First-principles data

| Crystal | System | Method | Remark | Result |
|---|---|---|---|---|
| undercoordinated C site (three Si neighbors, one dangling bond) to which F has been added near the boundary between SiO₂ and the polar planes of 4H-SiC (model 2) | depth 0.9 Å in the 4H-SiC, SiO₂ on C-face (0001̄), interface 2 | HSE06 | one site in one model | net spin polarization N↑ − N↓ in charge state 0 0.00 μB; nearest-neighbour distance of the F atom (F–C), q = 0 1.419 Å; intrinsic atomic orbital charge, F atom, q = 0 -0.31 e |
| Pt_Si + H near the Si₄O₅N₂/Si(001) interface | z = 3.4 Å into Si, with z = 0 at interface 1 | HSE06 | one site in one model | net spin polarization N↑ − N↓ in charge state -2 1 μB; largest local magnetic moment by Hirshfeld analysis, on Pt, charge state -2 0.26 μB |
| W on Zn's site with added H near the interface of amorphous Al2O3 on amorphous InGaZn4O7 | 6.9 Å into the amorphous InGaZn4O7 from interface 1 | HSE06 | one site in one model | net spin polarization N↑ − N↓ in charge state +4 1 μB; largest local magnetic moment by Hirshfeld analysis, on W, charge state +4 0.74 μB |
| O vacancy with added N near the amorphous SiO₂/amorphous InGaZnO₄ interface | in the amorphous InGaZnO₄, 2.2 Å away from interface 2 | HSE06 | one site in one model | net spin polarization N↑ − N↓ in charge state 0 1 μB; nearest-neighbour distance of the N atom (N–Ga), q = 0 1.869 Å; intrinsic atomic orbital charge, N atom, q = 0 -1.01 e; largest local magnetic moment by Hirshfeld analysis, on N, charge state 0 0.80 μB |
| an N vacancy near the interface of Si2N2O on Si(001) | 4.3 Å into the amorphous Si2N2O from interface 1, at a site bonded to 3 Si | HSE06 | one site in one model | net spin polarization N↑ − N↓ in charge state +1 0.00 μB; closest Si–Si distance across the vacancy at charge +1 2.35 Å |
| interstitial-type H defect near the interface of an orthorhombic Hf₀.₅Zr₀.₅O₂(100) layer on non-crystalline Al₂O₃ | site 0.2 Å deep in the orthorhombic Hf₀.₅Zr₀.₅O₂ from interface 2, bound to 1 O (charge +1) or to 1 Al (charge -1) | HSE06 | one site in one model; the H stays a proton, with its electrons on the stack's own atoms | net spin polarization N↑ − N↓ in charge state 0 1 μB; nearest-neighbour distance of the H atom (H–O), q = 0 1.022 Å; intrinsic atomic orbital charge, H atom, q = 0 0.26 e; largest local magnetic moment by Hirshfeld analysis, on Zr, charge state 0 0.53 μB |
| V_O complex with 2 N replacing 2 neighboring O, near the a-Al₂O₃/a-SiO₂ interface | in the amorphous Al₂O₃, 1.2 Å away from interface 1 | HSE06 | one site in one model | net spin polarization N↑ − N↓ in charge state -2 0.00 μB |
| interstitial O near the interface of amorphous HfO2 on amorphous In2O3 | 3.4 Å into the amorphous HfO2 from interface 2, bonded to 3 Hf + 1 O at charge 0, bonded to 3 Hf at charge -2 | HSE06 | one site in one model | net spin polarization N↑ − N↓ in charge state -1 1 μB; nearest-neighbour distance of the O atom (O–Hf), q = -1 2.098 Å; intrinsic atomic orbital charge, O atom, q = -1 -0.59 e; largest local magnetic moment by Hirshfeld analysis, on O, charge state -1 0.55 μB |
| interstitial O atom close to the interface between Al₂O₃ and 4H-SiC(0001) | 0.4 Å into the amorphous Al2O3 from interface 2, the C face, (000-1), of 4H-SiC against Al2O3, bonded to 1 C + 2 Si at charge +2, bonded to 1 Al + 1 C at charge -2 | HSE06 | one site in one model; involves a charge that breaks a bond of the interface's own | net spin polarization N↑ − N↓ in charge state -2 0.00 μB; nearest-neighbour distance of the O atom (O–C), q = -2 1.452 Å; intrinsic atomic orbital charge, O atom, q = -2 -0.67 e |
| interstitially incorporated Ge close to where the HfO₂/SiO₂ stack meets a strained Si₀.₇₅Ge₀.₂₅(001) layer pseudomorphic to Si | 0.3 Å into the Si0.75Ge0.25 from interface 4, the lower (001) face of Si0.75Ge0.25 against SiO2, bonded to 3 Ge + 2 Si at charge +2, bonded to 1 Ge + 1 H + 1 Si at charge -1 | HSE06 | one site in one model | net spin polarization N↑ − N↓ in charge state +1 1 μB; nearest-neighbour distance of the Ge atom (Ge–Si), q = +1 2.639 Å; intrinsic atomic orbital charge, Ge atom, q = +1 0.16 e; largest local magnetic moment by Hirshfeld analysis, on Ge, charge state +1 0.46 μB |
| near-interfacial silicon vacancy in a SiO₂/Si₀.₇₅Ge₀.₂₅ heterostructure ((110) orientation, Si₀.₇₅Ge₀.₂₅ strained in plane to match silicon) | 6.7 angstroms inside the Si₀.₇₅Ge₀.₂₅ from interface 1, at a site with 2 Ge and 2 Si bonds | HSE06 | one site in one model | net spin polarization N↑ − N↓ in charge state -1 1 μB; shortest distance between neighbouring atoms across the vacancy, Si-Ge, charge state -1 2.84 Å; largest local magnetic moment by Hirshfeld analysis, on Si, charge state -1 0.25 μB |
| V_O–2H complex near the a-SiO₂/β-Ga₂O₃(2̄01) interface | 1.0 Å deep, β-Ga₂O₃ side of interface 1 | HSE06 | one site in one model; the passivant doesn't stay bonded at the defect | net spin polarization N↑ − N↓ in charge state +3 1 μB; largest local magnetic moment by Hirshfeld analysis, on Ga, charge state +3 0.20 μB |
| ordinary As-As bond with an additional hydrogen atom close to the interface between an Al₂O₃ overlayer and As-terminated GaAs(001) | distance from interface 1 1.0 Å, within GaAs, upper (001) face ending in As and adjoining Al₂O₃ | HSE06 | one site in one model | net spin polarization N↑ − N↓ in charge state -1 0.00 μB; nearest-neighbour distance of the H atom (H–As), q = -1 1.522 Å; intrinsic atomic orbital charge, H atom, q = -1 0.00 e |
| Si vacancy defect near the (111) Si/SiO₂ interface | d = 4.9 Å into Si from interface 1, 4 bonded Si neighbours | HSE06 | one site in one model | net spin polarization N↑ − N↓ in charge state 0 0.00 μB; closest Si–Si distance across the vacancy at charge 0 2.74 Å |
| V_O–2H complex near the o-HfO₂(100)/a-SiO₂ interface | orthorhombic HfO₂ side, distance to interface 1 = 0.7 Å | HSE06 | one site in one model | net spin polarization N↑ − N↓ in charge state +1 1 μB; largest local magnetic moment by Hirshfeld analysis, on Hf, charge state +1 0.36 μB |
| In dangling bond (backed by two As and two O) with added Cl near the interface of Al2O3 on In-terminated InAs(001) | 1.0 Å beneath interface 1 in InAs, upper cation-terminated (001) InAs–Al₂O₃ interface | HSE06 | one site in one model; the passivant also bonds to other atoms | net spin polarization N↑ − N↓ in charge state 0 0.00 μB; nearest-neighbour distance of the Cl atom (Cl–In), q = 0 2.561 Å; intrinsic atomic orbital charge, Cl atom, q = 0 -0.27 e |
| C on Ga's site with added H near the interface of Si3N4 on the polar faces of GaN | 0.5 Å into the GaN from interface 1, the Ga face, (0001), of GaN against Si3N4 | HSE06 | one site in one model | net spin polarization N↑ − N↓ in charge state +1 1 μB; largest local magnetic moment by Hirshfeld analysis, on C, charge state +1 0.49 μB |
| nitrogen on the oxygen site near the interface of a-HfO₂ on a-InGaZn₄O₇ | 5.5 Å deep in the a-HfO₂ layer measured from interface 2, bonded to 4 Hf | HSE06 | one site in one model | net spin polarization N↑ − N↓ in charge state +5 0.00 μB; nearest-neighbour distance of the N atom (N–O), q = +5 1.222 Å; intrinsic atomic orbital charge, N atom, q = +5 0.32 e |
| In dangling bond (backed by two P and one O) with Ge in place of the In near the interface of Al2O3 on In-terminated InP(001) | 0.4 Å beneath interface 1 in InP, upper cation-terminated (001) InP–Al₂O₃ interface | HSE06 | one site in one model | net spin polarization N↑ − N↓ in charge state 0 0.00 μB; nearest-neighbour distance of the Ge atom (Ge–O), q = 0 1.922 Å; intrinsic atomic orbital charge, Ge atom, q = 0 0.51 e |
| Si on Hf's site near the interface of HfO2 on Si(001) | 3.5 Å into the amorphous HfO2 from interface 1, the upper (001) face of Si against HfO2, at a site bonded to 8 O | HSE06 | one site in one model | net spin polarization N↑ − N↓ in charge state 0 0.00 μB; nearest-neighbour distance of the Si atom (Si–O), q = 0 1.605 Å; intrinsic atomic orbital charge, Si atom, q = 0 1.67 e |
| an O vacancy near the interface of SiO2 on relaxed Si0.5Ge0.5(001) | 0.0 Å into the amorphous SiO2 from interface 1, at a site bonded to 2 Si | HSE06 | one site in one model | net spin polarization N↑ − N↓ in charge state -2 0.00 μB; closest Si–Si distance across the vacancy at charge -2 3.76 Å |
| O vacancy with 2 N in place of 2 O beside it near the interface of amorphous Al2O3 on β-Ga2O3(-201) | in the amorphous Al₂O₃, 1.1 Å away from interface 1 | HSE06 | one site in one model; the defect moves or rebonds away from this site | net spin polarization N↑ − N↓ in charge state +1 1 μB; largest local magnetic moment by Hirshfeld analysis, on N, charge state +1 0.52 μB |
| F interstitial near the amorphous HfO₂/amorphous InGa₃Zn₂O₈ interface | amorphous InGa₃Zn₂O₈ layer, 5.4 Å away from interface 1, bonded to 1 gallium when the charge is +1 and to 2 zinc when it is -1 | HSE06 | one site in one model | net spin polarization N↑ − N↓ in charge state -1 0.00 μB; nearest-neighbour distance of the F atom (F–Zn), q = -1 1.985 Å; intrinsic atomic orbital charge, F atom, q = -1 -0.71 e |
| Ga vacancy near the Al₂SiO₅/GaN(0001) interface | d = 0.8 Å from interface 1 into GaN, (0001) Ga-face of GaN abutting Al₂SiO₅, NN: 3 N + 1 O | HSE06 | one site in one model; the defect moves or rebonds away from this site | net spin polarization N↑ − N↓ in charge state +2 1 μB; closest N–N distance across the vacancy at charge +2 1.17 Å; largest local magnetic moment by Hirshfeld analysis, on N, charge state +2 0.57 μB |
| an As vacancy near the interface of pseudomorphic In0.5Al0.5As on In0.5Ga0.5As(001) | 3.7 Å into the In0.5Ga0.5As from interface 1, at a site bonded to 2 Ga + 2 In | HSE06 | one site in one model | net spin polarization N↑ − N↓ in charge state +2 1 μB; closest In–In distance across the vacancy at charge +2 3.88 Å; largest local magnetic moment by Hirshfeld analysis, on In, charge state +2 0.24 μB |